Computed values

- Rb₃CePr₂S₆ (space group C2/m): r2SCAN+rVV10 site-projected moment m(Ce), neglecting Pr-4f moments 0.99 Bohr magnetons
- Na₂CePrS₄ (space group P2/m): DFT (r2SCAN) site-projected moment m(Ce), neglecting Pr-4f moments 0.99 Bohr magnetons